DFT results

compound, space group, case, functional, A_iso(¹³C) [MHz], ¹³C anisotropic hyperfine parameter b (A∥ = a + 2b) [MHz], net spin within the atom's Voronoi cell [electrons]
cubic diamond (carbon), -, "N_C-As_C associate, charge +1, spin 1/2, about Cs symmetry, nucleus: C with 4 C at 1.49 to 1.55 Å, 1.49 Å from the atom with the most spin", PBEsol on HSE06 geometries, -7.29, 0.90, 0.000
4H-SiC, P63mc, "vanadium (V, which isn't a vacancy) on Si's site next to interstitial C, 4H polytype, charge 0, spin 1/2, on the quasi-cubic site of Si, about Cs symmetry, nucleus: C with 1 C at 1.34 Å, 2 Si at 1.85 Å and 1 V at 2.04 Å, 2.04 Å from the atom with the most spin", PBEsol on HSE06 geometries, -12.5, 8.15, 0.062